Computed values

α-Al2O3 [R-3c, #167], iron substitutional on aluminum (Fe_{Al}), 1 in 16 by PBEsol+SOC -> net spin moment of the cell 4.995 μB, largest spin moment on one atom 3.991 μB, largest orbital moment on one atom, in size 0.018 μB